HSEsol gives the (11-20) surface plane of vanadium indium aluminum carbide V₄InAlC₂ (P-6m2) (7.3 Å thin film) (remark: doubtful: it includes the strain energy of another functional's geometry) a surface energy per unit area of 2.81 J m⁻².
PET-MAD-S 1.6 (machine-learned potential) predicts that the (010) surface of ScAlGe (Cmcm) (9.8 Å film) has a surface energy per unit area of 1.36 J m⁻².
HSE06 predicts that the (100) surface plane of cesium copper fluoride CsCuF₃ (I4/mcm) (12.9 Å thin film) (remark: doubtful: it includes the strain energy of another functional's geometry) has a surface energy per unit area of 0.22 J m⁻².
HSEsol predicts that the (110) surface plane of intermetallic IrRhZnSn (F-43m) (11.0 Å thin film) (remark: doubtful: it includes the strain energy of another functional's geometry) has a surface energy per unit area of 1.52 J m⁻².
r²SCAN gives the (11-20) surface of Mg2Ti4CN (P-3m1) (6.1 Å film) a surface energy per unit area of 2.07 J m⁻².
PET-OMat-S (machine-learned potential) predicts that the (110) surface plane of intermetallic CrCo₅Al₄ (P4/mmm) (6.0 Å thin film) has a surface energy per unit area of 2.13 J m⁻².
r²SCAN gives the (100) surface plane of KNaGdTaO₅ (P4/nmm) (8.5 Å thin film) a surface energy per unit area of 0.84 J m⁻².
r²SCAN gives the (010) surface plane of intermetallic Pd₃Au₂Al (Cmmm) (18.6 Å thin film) a surface energy per unit area of 1.53 J m⁻².